First-principles data

antiperovskite Dy3InN; r2SCAN; lattice vibrational free energy at 50 K 30 meV atom⁻¹; lattice vibrational free energy at 100 K 25 meV atom⁻¹; lattice vibrational free energy at 200 K 3 meV atom⁻¹; lattice vibrational free energy at 298 K -30 meV atom⁻¹; lattice vibrational free energy at 600 K -174 meV atom⁻¹; lattice vibrational free energy at 1000 K -424 meV atom⁻¹
ScNi5 intermetallic (space group P6/mmm); r2SCAN; lattice vibrational free energy at 50 K 37 meV atom⁻¹; lattice vibrational free energy at 100 K 34 meV atom⁻¹; lattice vibrational free energy at 200 K 19 meV atom⁻¹; lattice vibrational free energy at 298 K -7 meV atom⁻¹; lattice vibrational free energy at 600 K -128 meV atom⁻¹; lattice vibrational free energy at 1000 K -347 meV atom⁻¹
Mn2TeS6 (space group C2/m); r2SCAN+rVV10; lattice vibrational free energy at 50 K 41 meV atom⁻¹; lattice vibrational free energy at 100 K 38 meV atom⁻¹; lattice vibrational free energy at 200 K 24 meV atom⁻¹; lattice vibrational free energy at 298 K 0.0 meV atom⁻¹; lattice vibrational free energy at 600 K -114 meV atom⁻¹; lattice vibrational free energy at 1000 K -324 meV atom⁻¹
KPrO2 (potassium praseodymium oxide) (space group R-3m); r2SCAN; lattice vibrational free energy at 50 K 43 meV atom⁻¹; lattice vibrational free energy at 100 K 40 meV atom⁻¹; lattice vibrational free energy at 200 K 26 meV atom⁻¹; lattice vibrational free energy at 298 K 2 meV atom⁻¹; lattice vibrational free energy at 600 K -113 meV atom⁻¹; lattice vibrational free energy at 1000 K -322 meV atom⁻¹
BaCa2Bi2 intermetallic (space group P-3m1); r2SCAN+rVV10; lattice vibrational free energy at 50 K 18 meV atom⁻¹; lattice vibrational free energy at 100 K 10 meV atom⁻¹; lattice vibrational free energy at 200 K -21 meV atom⁻¹; lattice vibrational free energy at 298 K -63 meV atom⁻¹; lattice vibrational free energy at 600 K -237 meV atom⁻¹; lattice vibrational free energy at 1000 K -528 meV atom⁻¹
LiHoSe2 (lithium holmium selenide) (space group R-3m); r2SCAN; lattice vibrational free energy at 50 K 25 meV atom⁻¹; lattice vibrational free energy at 100 K 21 meV atom⁻¹; lattice vibrational free energy at 200 K -2 meV atom⁻¹; lattice vibrational free energy at 298 K -35 meV atom⁻¹; lattice vibrational free energy at 600 K -182 meV atom⁻¹; lattice vibrational free energy at 1000 K -436 meV atom⁻¹
YP3O9 (space group C2221); r2SCAN; lattice vibrational free energy at 50 K 98 meV atom⁻¹; lattice vibrational free energy at 100 K 97 meV atom⁻¹; lattice vibrational free energy at 200 K 89 meV atom⁻¹; lattice vibrational free energy at 298 K 76 meV atom⁻¹; lattice vibrational free energy at 600 K 4 meV atom⁻¹; lattice vibrational free energy at 1000 K -141 meV atom⁻¹
Al2Se2S (space group I41md); r2SCAN+rVV10; lattice vibrational free energy at 50 K 42 meV atom⁻¹; lattice vibrational free energy at 100 K 39 meV atom⁻¹; lattice vibrational free energy at 200 K 22 meV atom⁻¹; lattice vibrational free energy at 298 K -4 meV atom⁻¹; lattice vibrational free energy at 600 K -126 meV atom⁻¹; lattice vibrational free energy at 1000 K -344 meV atom⁻¹
Ag2BeGeS4 (space group I-4); r2SCAN; lattice vibrational free energy at 50 K 42 meV atom⁻¹; lattice vibrational free energy at 100 K 38 meV atom⁻¹; lattice vibrational free energy at 200 K 20 meV atom⁻¹; lattice vibrational free energy at 298 K -8 meV atom⁻¹; lattice vibrational free energy at 600 K -133 meV atom⁻¹; lattice vibrational free energy at 1000 K -356 meV atom⁻¹
CsLiN2H4S2O6 (space group P-1); r2SCAN; lattice vibrational free energy at 50 K 148 meV atom⁻¹; lattice vibrational free energy at 100 K 146 meV atom⁻¹; lattice vibrational free energy at 200 K 135 meV atom⁻¹; lattice vibrational free energy at 298 K 120 meV atom⁻¹; lattice vibrational free energy at 600 K 45 meV atom⁻¹; lattice vibrational free energy at 1000 K -100 meV atom⁻¹
Sm2ZrS5 (space group Pnma); r2SCAN; lattice vibrational free energy at 50 K 37 meV atom⁻¹; lattice vibrational free energy at 100 K 34 meV atom⁻¹; lattice vibrational free energy at 200 K 18 meV atom⁻¹; lattice vibrational free energy at 298 K -8 meV atom⁻¹; lattice vibrational free energy at 600 K -129 meV atom⁻¹; lattice vibrational free energy at 1000 K -349 meV atom⁻¹
BaNd2NiO5 (barium neodymium nickel oxide) (space group Immm); r2SCAN+U; lattice vibrational free energy at 50 K 49 meV atom⁻¹; lattice vibrational free energy at 100 K 46 meV atom⁻¹; lattice vibrational free energy at 200 K 32 meV atom⁻¹; lattice vibrational free energy at 298 K 10 meV atom⁻¹; lattice vibrational free energy at 600 K -99 meV atom⁻¹; lattice vibrational free energy at 1000 K -302 meV atom⁻¹
Zn2Ge3O8 (space group P4332); r2SCAN; lattice vibrational free energy at 50 K 76 meV atom⁻¹; lattice vibrational free energy at 100 K 75 meV atom⁻¹; lattice vibrational free energy at 200 K 68 meV atom⁻¹; lattice vibrational free energy at 298 K 54 meV atom⁻¹; lattice vibrational free energy at 600 K -21 meV atom⁻¹; lattice vibrational free energy at 1000 K -176 meV atom⁻¹
SrCa3Se4 (strontium calcium selenide) (space group Cmmm); r2SCAN+rVV10; lattice vibrational free energy at 50 K 26 meV atom⁻¹; lattice vibrational free energy at 100 K 22 meV atom⁻¹; lattice vibrational free energy at 200 K 2 meV atom⁻¹; lattice vibrational free energy at 298 K -30 meV atom⁻¹; lattice vibrational free energy at 600 K -172 meV atom⁻¹; lattice vibrational free energy at 1000 K -420 meV atom⁻¹
Li3AlH6 (lithium aluminum hydride) (space group R-3); r2SCAN; lattice vibrational free energy at 50 K 138 meV atom⁻¹; lattice vibrational free energy at 100 K 138 meV atom⁻¹; lattice vibrational free energy at 200 K 135 meV atom⁻¹; lattice vibrational free energy at 298 K 127 meV atom⁻¹; lattice vibrational free energy at 600 K 79 meV atom⁻¹; lattice vibrational free energy at 1000 K -27 meV atom⁻¹
ZrP2Se6 (space group R3); r2SCAN+rVV10; lattice vibrational free energy at 50 K 35 meV atom⁻¹; lattice vibrational free energy at 100 K 30 meV atom⁻¹; lattice vibrational free energy at 200 K 9 meV atom⁻¹; lattice vibrational free energy at 298 K -22 meV atom⁻¹; lattice vibrational free energy at 600 K -160 meV atom⁻¹; lattice vibrational free energy at 1000 K -401 meV atom⁻¹
SrY2Se4 (strontium yttrium selenide) (space group Cmcm); r2SCAN+rVV10; lattice vibrational free energy at 50 K 24 meV atom⁻¹; lattice vibrational free energy at 100 K 18 meV atom⁻¹; lattice vibrational free energy at 200 K -5 meV atom⁻¹; lattice vibrational free energy at 298 K -40 meV atom⁻¹; lattice vibrational free energy at 600 K -192 meV atom⁻¹; lattice vibrational free energy at 1000 K -453 meV atom⁻¹
VO2(M1) (space group P21/c); r2SCAN+U; lattice vibrational free energy at 50 K 71 meV atom⁻¹; lattice vibrational free energy at 100 K 70 meV atom⁻¹; lattice vibrational free energy at 200 K 64 meV atom⁻¹; lattice vibrational free energy at 298 K 50 meV atom⁻¹; lattice vibrational free energy at 600 K -26 meV atom⁻¹; lattice vibrational free energy at 1000 K -182 meV atom⁻¹
Ga5P3Se3 (space group Pmm2); r2SCAN; lattice vibrational free energy at 50 K 38 meV atom⁻¹; lattice vibrational free energy at 100 K 35 meV atom⁻¹; lattice vibrational free energy at 200 K 18 meV atom⁻¹; lattice vibrational free energy at 298 K -8 meV atom⁻¹; lattice vibrational free energy at 600 K -131 meV atom⁻¹; lattice vibrational free energy at 1000 K -353 meV atom⁻¹
BaCoRhO6 (space group P1); r2SCAN+U; lattice vibrational free energy at 50 K 67 meV atom⁻¹; lattice vibrational free energy at 100 K 65 meV atom⁻¹; lattice vibrational free energy at 200 K 55 meV atom⁻¹; lattice vibrational free energy at 298 K 38 meV atom⁻¹; lattice vibrational free energy at 600 K -50 meV atom⁻¹; lattice vibrational free energy at 1000 K -223 meV atom⁻¹
CoPd2 (space group Immm); r2SCAN; lattice vibrational free energy at 50 K 28 meV atom⁻¹; lattice vibrational free energy at 100 K 25 meV atom⁻¹; lattice vibrational free energy at 200 K 6 meV atom⁻¹; lattice vibrational free energy at 298 K -25 meV atom⁻¹; lattice vibrational free energy at 600 K -162 meV atom⁻¹; lattice vibrational free energy at 1000 K -402 meV atom⁻¹
Cs2NaErCl6 (cesium sodium erbium chloride) (space group Fm-3m); r2SCAN+rVV10; lattice vibrational free energy at 50 K 22 meV atom⁻¹; lattice vibrational free energy at 100 K 14 meV atom⁻¹; lattice vibrational free energy at 200 K -15 meV atom⁻¹; lattice vibrational free energy at 298 K -55 meV atom⁻¹; lattice vibrational free energy at 600 K -221 meV atom⁻¹; lattice vibrational free energy at 1000 K -501 meV atom⁻¹
Mg(H2PO4)2·2H2O (space group P21/c); r2SCAN+rVV10; lattice vibrational free energy at 50 K 175 meV atom⁻¹; lattice vibrational free energy at 100 K 174 meV atom⁻¹; lattice vibrational free energy at 200 K 168 meV atom⁻¹; lattice vibrational free energy at 298 K 158 meV atom⁻¹; lattice vibrational free energy at 600 K 104 meV atom⁻¹; lattice vibrational free energy at 1000 K -10 meV atom⁻¹
FrYbCl3 (francium ytterbium chloride) (space group Pm-3m); r2SCAN+rVV10; lattice vibrational free energy at 50 K 18 meV atom⁻¹; lattice vibrational free energy at 100 K 9 meV atom⁻¹; lattice vibrational free energy at 200 K -23 meV atom⁻¹; lattice vibrational free energy at 298 K -66 meV atom⁻¹; lattice vibrational free energy at 600 K -243 meV atom⁻¹; lattice vibrational free energy at 1000 K -538 meV atom⁻¹